First-principles data

the reaction RuO(PhEt)* → RuO* + PhEt* on Ru(0001) (PhEt: ethylbenzene) was studied in r2SCAN+rVV10//rev-vdW-DF2 (remark: this method puts whole depositions too far uphill), where its energy of reaction with all species adsorbed separately equals -0.40 eV. Within LAK on r2SCAN geometries, an O atom (neighbours Ga at 1.94 Å (which has 5 O), In at 2.07 Å (5 O), In at 2.09 Å (5 O); 2.44 Å from the defect) at interstitial H (charge -1; as H on metal; nearest metals In at 1.8 Å, In at 2.3 Å, In at 2.4 Å, Zn at 2.7 Å and In at 3.4 Å) in amorphous indium gallium zinc oxide with an atomic ratio of In:Ga:Zn = 5:1:3 (remark: such values missed their lab check; a learned potential made the glass; usually not the lowest form at this charge; includes a lasting rearrangement of the glass) is found to have a ¹⁷O NMR quadrupolar coupling parameter C_Q of 4.14 MHz and an EFG tensor asymmetry of 0.07. One Xe atom in hydrogenated amorphous silicon carbonitride (SiCN:H) with 39% H (modelled as Si36N22C28H54) (at one cell's lowest site, centred 2.96 Å from the nearest atom of the undisturbed glass, closest contact Xe to H 3.05 Å) was studied in rev-vdW-DF2 on r2SCAN+rVV10 geometries (remark: not checked against measurements; the glass is a bond-switching model), where its gas insertion energy E$_{ins}$ (w.r.t. the free gas, negative for binding) equals -0.39 eV. monoclinic (P21/c) ZrO2 with La on 6.25% of the cation sites and compensating vacancies on 1.56% of the O sites (stress-free, one quasi-random Zr30La2O63 cell) was studied in DFT (PBEsol) (remark: not checked against measurements), where its average high-frequency dielectric constant ε$_∞$ equals 5.27. Pca2₁ Hf$_{0.5}$Zr$_{0.5}$O$_2$ with 12.5% Al on cation sites, compensated by vacancies on 3.12% of O sites ((111)-oriented film at 0% biaxial strain, single Hf$_{14}$Zr$_{14}$Al$_4$O$_{62}$ special quasirandom structure) was studied in r2SCAN+rVV10 (remark: not checked against measurements; the polar phase is strongly distorted; a more distorted form of the stress-free polar phase is lower; linear only in small fields), where its ε$_r$^S (static, mean) equals 32.4, its out-of-plane static dielectric constant at fixed strain equals 27.3, its static dielectric constant along the long a axis at fixed strain equals 20.5, its static dielectric constant along b at fixed strain equals 27.4 and its ε$_{33}$^S (static, polar axis c) equals 49.4. aniline adsorbed on a free monolayer of h-BN (coverage 0.74 per nm², intact) was studied in rev-vdW-DF2//r2SCAN+rVV10 (remark: not checked against measurements), where its electronic adsorption energy ΔE$_{ads}$, exothermic negative equals -0.52 eV. the reaction In(SH)$_3$(g) + e⁻ → In(SH)$_2$⁺(g) + SH⁻(g) + e⁻ was studied in r2SCAN-D4//ωB97X-D3(BJ) (remark: not checked against measurements), where its E$_{th}$ (thermochemical, 0 K) equals 8.00 eV. Within B2GP-PLYP-D3(BJ)//ωB97X-D3(BJ), the gas-phase dissociative ionization e⁻ + AlEt2Cl → AlEtCl⁺ + C2H5 + 2 e⁻ (remark: not checked against measurements) is found to have an E$_{th}$ (thermochemical, 0 K) of 10.00 eV. Within r2SCAN+rVV10, an unsupported 8-cation-layer (101) slab cleaved from ferroelectric o-HfO$_2$ (Pca21) (polar axis along c, uptake of 3 HCl per face per 36 Å² cell, face polarity as cut) (remark: not checked against measurements) is found to have a bulk energy of the parent phase with respect to monoclinic P21/c bulk of 44.8 meV per cation. the reaction Al(Me-amd)(CH3)* → Al(Me-amd)* + CH3* on Ni(111) (Me-amd: N,N'-dimethylacetamidinate) was studied in harmonic transition-state theory on RPBE//rev-vdW-DF2, where its log10(k$_1$/s⁻¹), forward step, T = 200 °C equals 13.0, its log10(k$_1$/s⁻¹), forward step, T = 300 °C equals 13.1, its log10(k$_1$/s⁻¹), forward step, T = 400 °C equals 13.1 and its log10 of the reverse rate coefficient in s⁻¹ per surface site at 300 °C, for unit coverages of the reacting species equals 4.0. Within r2SCAN+rVV10, a surface O atom (bonded to H and Si, and to Ta of the adsorbate; donating an H bond to O; level with the adsorbate-free surface's top heavy atom) beside the adsorbed product of the step Ta-O-H* + Hf(NMe2)4 → Ta-O-Hf(NMe2)3* + HNMe2 (earlier: TaCl5 binds at O-H and loses Cl as HCl, then H2O replaces the grafted group's Cl with OH, releasing HCl (four times)) on α-cristobalite SiO2(101) with 4.9 single silanols per nm² (coverage 0.61 per nm²) (remark: the product may have lower forms) is found to have an O–H bond length of 0.97 Å, an O–Si bond length of 1.63 Å, an oxygen–tantalum bond distance to the adsorbate of 2.64 Å and a length of the hydrogen bond donated to oxygen, measured between H and the acceptor of 1.97 Å. Within r2SCAN on r2SCAN+rVV10 geometries, the reaction Si-O + H2O → Si-OH + H-O of one molecule with one Si-O bond in porous organosilicate glass (SiCOH) with two methyl groups to three Si (modelled as Si27C18O45H54) (at one 1.61 Å bond picked for a low transition state, with the attacked Si bonded to 4 O, and the leaving O to 2 Si at an angle of 133° to the bond) (remark: not checked against measurements; the glass is a bond-switching model) is found to have an energy of the unreacted molecule adjacent to the bond vs. the isolated molecule and guest-free glass of -0.30 eV. Within r2SCAN-D4//ωB97X-D3(BJ), dissociative electron attachment to gas-phase Ta(SH) giving Ta⁻ + SH (remark: not checked against measurements; a ground state's spin is unsure; an atom's spin-orbit lowering may be too small) is found to have an E$_{th}$ (thermochemical, 0 K) of 3.39 eV. The etch step (*Si)2(*SiCl)SnCl + HCl(g) → (*Si)(*SiCl)SnCl2 + *SiH (HCl breaking the Sn-Si back bond; Sn in place of the reacting Si atom) on Si(100)-2×1 with the dangling bond of every dimer atom saturated by one Cl (computational cell spanning 1.18 nm² in the surface plane) was studied in r2SCAN+rVV10 (remark: this method missed its lab check on barriers; a higher saddle may lie on the way; a lower path may exist), where its forward barrier from the adsorbed state equals 1.55 eV, its transition-state energy minus the sum of the isolated reactant energies equals 1.34 eV, its reverse barrier equals 1.18 eV and its largest energy rise from any state to a later one on the reaction profile (overall barrier) equals 1.55 eV. the dissociation of adsorbed MoO$_2$I$_2$ into adsorbed MoO$_2$I and I on O-precovered Mo(110) (10.7 O atoms per nm²) (1.12 nm² of surface per periodic cell) was studied in harmonic transition-state theory on RPBE//rev-vdW-DF2 (remark: the layer has a lower arrangement that the search missed; the barrier may be far too high, as the path may not begin at the reactant's lowest pose; the layer rearranges into a higher form than its reference, and a lower one may exist; no saddle was found on the path), where its log10(s$_r$) at 300 °C, with s$_r$ the reactive sticking coefficient without blocking by the layer equals -1.4. the aqueous equilibrium [Cu(C2H7NO)(H2O)2]⁺ ⇌ [Cu(C2H7NO)(OH)] + H2O + H⁺ (ligand, in any protonation state: ethanolamine) was studied in PBE0-D3(BJ)/SMD//B3LYP-D4 with no outer waters and a literature proton hydration energy (remark: the same calculation in ωB97M-V/SMD missed its lab check; the method's mean absolute error on like measurements is 4.1 log units), where its acid dissociation constant (pKa) at 25 °C equals 7.8. the gas-phase dissociative ionization e⁻ + HfCl2(OiPr) → HfCl(OiPr)⁺ + Cl + 2 e⁻ was studied in ωB97M-V//ωB97X-D3(BJ) (remark: not checked against measurements), where its E$_{th}$ (thermochemical, 0 K) equals 11.86 eV. Within DFT (r2SCAN), interstitial O next to interstitial O in 4H-SiC in P63mc (in its lowest form at each charge) (remark: not checked against measurements) is found to have a P$_{min}$ (q = -2, E$_F$ at VBM), lowest principal value of the elastic dipole tensor P$_{ij}$ (P > 0 for expansion) of 15.6 eV, an intermediate principal double-force moment of the defect (elastic dipole, positive = expansive), charge -2, Fermi level at the top of the valence band of 17.9 eV and a P$_1$ in the -2 charge state for E$_F$ = E$_v$ (elastic dipole principal values ordered P$_1$ ≥ P$_2$ ≥ P$_3$, positive for dilatation of the crystal) of 41.4 eV. Within PBEsol (partly with r2SCAN force constants) + T-matrix and Boltzmann transport, Ni on Ge's site in zinc-blende GeSi in F-43m (ordered model, neutral) (remark: the same calculation in r2SCAN missed its lab check; rough, as its electronic state depends on the k-points; the real, disordered material conducts heat much less well; the force constants are rough) is found to have a defect concentration giving Δκ$_L$/κ$_L$,0 = −10% at 300 K of 5.5e+17 per cm³ and a defect concentration giving Δκ$_L$/κ$_L$,0 = −50% at 300 K of 1.6e+19 per cm³. cleavage of fluorine from surface-bound SiF$_3$N(CH$_3$)$_2$, with SiF$_2$N(CH$_3$)$_2$ and F both staying adsorbed, on Mo$_3$Si(110) terminated by silicon was studied in harmonic transition-state theory on RPBE//rev-vdW-DF2 (remark: the barrier may be too low, as DFT didn't follow the whole path; DFT didn't follow the whole path), where its log10 of the reverse rate coefficient in s⁻¹ per surface site at 300 °C, for unit coverages of the reacting species equals -0.6 and its log10 of the reaction probability per gas-surface collision at 300 °C equals -17.0. Al on Hf's site in HfZrO4 in Pc (polar orthorhombic phase, Hf and Zr in alternate (001) planes, charge -1, atom: O with 1 Hf at 2.01 Å and 2 Zr at 2.02 to 2.13 Å, 2.8 Å from the defect) was studied in DFT (r2SCAN), where its ground-state q$_{Bader}$(O) equals -1.28 e and its Bader charge difference Δq of O (defective minus pristine crystal) equals 0.06 e. the gas-phase ion-pair formation e⁻ + BMe2(NMe3) → BMe(NMe3)⁺ + CH3⁻ + e⁻ was studied in r2SCAN-D4//ωB97X-D3(BJ) (remark: not checked against measurements), where its E$_{th}$ (thermochemical, 0 K) equals 8.88 eV. The removal of one surface atom as NH3(g) on AlN(10-10), with one NH2 on each top Al and one H on each top N, after adsorbing 1.1 HCl per nm² (simulation cell with a 0.93 nm² cross-section parallel to the surface) was studied in r2SCAN+rVV10 (remark: not checked against measurements; an upper bound), where its energy of removal at the most favourable site found, using surface ligands where any are needed equals 0.67 eV. the reaction CH3CH2C(O)CHCCC* → CH3CHC(O)CHCCC* + H* on Ir(211) was studied in optB88-vdW//rev-vdW-DF2 (remark: the same calculation in rev-vdW-DF2 missed its lab check), where its reaction barrier measured from the adsorbed reactant equals 0.82 eV. Within r2SCAN+rVV10//rev-vdW-DF2, the reaction Ti(N(CH3)2)2* → Ti(N(CH3)2)* + N(CH3)2* on N/Ti-terminated TiN(100) (remark: the same calculation in rev-vdW-DF2 missed its lab check) is found to have a reaction barrier measured from the adsorbed reactant of 2.11 eV. Mg-Ta co-doped wurtzite GaN with 4.17% Mg and 2.08% Ta on the cation sites (fully relaxed, single Ga$_{45}$Mg$_2$TaN$_{48}$ SQS) was studied in DFT (PBEsol) (remark: not checked against measurements), where its a-axis lattice constant equals 3.196 Å and its cell length c equals 5.194 Å. Within r2SCAN+rVV10 with PBEsol's Born charges and ε∞, rutile TiO2 with 2 Al for Ti and 1 O vacancy in 8 formula units (lowest arrangement found, (101) film at -1% biaxial strain, space group P1, the ideal rutile cell's axes, single domain at 0 K and fixed strain) (remark: this method missed its lab check; undoped rutile TiO2 comes out much too soft) is found to have a smallest principal value of the zero-frequency dielectric tensor of 27.1, an intermediate principal static relative permittivity of 33.3 and a largest eigenvalue of the static dielectric tensor of 63.9. Within collision theory for hard spheres 5 Å across, the gas-phase abstraction Pt(CH3)2(cod) + Cl → Pt(cyclo[CH2CH2CHCHCH2CHCHCH])(CH3)2 + HCl (cod: 1,5-cyclooctadiene) (remark: not checked against measurements; no saddle was found, and the real rate may be far lower) is found to have a log10 of an upper limit on the rate constant (cm³ molecule⁻¹ s⁻¹) at 100 °C in the high-pressure limit of -9.4, a log10 of an upper limit on the rate constant (cm³ molecule⁻¹ s⁻¹) at 200 °C in the high-pressure limit of -9.4, a log10 of an upper limit on the rate constant (cm³ molecule⁻¹ s⁻¹) at 300 °C in the high-pressure limit of -9.3 and a log10 of an upper limit on the rate constant (cm³ molecule⁻¹ s⁻¹) at 400 °C in the high-pressure limit of -9.3. a Si dangling bond (backed by two Si and one O) with added H near the interface of La-doped HfO2/SiO2 on Si(001) (at a depth of 0.4 Å in Si, measured from interface 4 between its lower (001) face and SiO$_2$) was studied in DFT (r2SCAN) (remark: one site in one model; a lower structure may be missing; the same calculation in HSE06 missed its lab check), where its binding energy referenced to interstitial hydrogen 6.5 Å inside the silicon (positive when bound, Fermi level at the silicon valence band edge) equals 2.35 eV, its E$_b$ (relative to H_i at 6.5 Å depth in Si, E$_F$ = E$_V$ + E$_g$/2 of Si, positive if bound) equals 2.73 eV and its energy cost of moving the bound H to an interstitial site 6.5 Å into the Si when the Fermi level lies at the Si conduction band minimum (CBM) equals 2.68 eV. A Ga atom (bonded to 4 O; 3.74 Å from the defect) at interstitial H (charge +1; as a hydroxyl; nearest metals In at 2.6 Å, In at 2.6 Å, In at 2.9 Å, Ga at 3.1 Å and In at 3.1 Å) in low-density a-InGaZnO$_4$ model with ρ = 5.24 g·cm⁻³ was studied in HSE06 on r2SCAN geometries (remark: such values missed their lab check; a learned potential made the glass), where its gallium-71 quadrupolar coupling C_Q equals -19.5 MHz. the first intermediate in the aqueous oxidation of the Si-Si bond of SiH2(OH)-Si(SiH3)(GeH3)2 (a cluster model of SiGe) by H2O2 (3 further explicit waters, etchant at 1 mol/L, multistep oxidation; at this point: adduct) was studied in B3LYP-D4/C-PCM, where its r(Si–Si_leaving) equals 2.392 Å. Within optB88-vdW//rev-vdW-DF2, the rearrangement of adsorbed Ta(NH$_2$)Cl$_5$ to adsorbed Ta(HCl)(NH)Cl$_4$ on the N-terminated (10$\bar{1}$1) surface of ε-TaN (remark: this method puts whole depositions too far uphill) is found to have an energy of reaction with all species adsorbed separately of 0.53 eV.